| formula | symmetry | case | functional | remark | Drude plasma frequency for light polarized in the basal plane [eV] |
|---|---|---|---|---|---|
| beta-LiAl | Fd-3m | +3% uniaxial strain along [111] | PBEsol | doubtful | 2.927 |
| Ti<sub>2</sub>ZrC<sub>3</sub> | I4/mmm | - | PBEsol | doubtful | 2.774 |